Calculated properties

Calculations on a free-standing (011) film of 8 cation layers cut from polar orthorhombic (Pca21) HfO2 (polar axis c, at -1.5% biaxial strain, with 1 × (OH⁻ added on the positive face and H⁺ added on the negative face) per 36 Å² cell) with r2SCAN+rVV10 (remark: not checked against measurements; sensitive to the arrangement of H; the k-mesh can miss a band edge) yield an ionisation potential at the positive polar surface of 6.84 eV, an ionisation potential at the negatively polarised face of 5.88 eV, a P+ surface electron affinity of 2.57 eV, a P− surface electron affinity of 1.61 eV and a calculated band gap (counting any surface states) of 4.27 eV. With HSE06 on r2SCAN+rVV10 geometries, we obtain for a free-standing (010) slab of polar orthorhombic (Pca21) ZrO2 with 4 cation layers (polar c axis, optimized in-plane lattice constants, as-cut surface areas used, unpassivated) (remark: this method missed its lab check; the k-mesh can miss a band edge) an E_vac − E_VBM(bulk) averaged over both surfaces of 8.57 eV.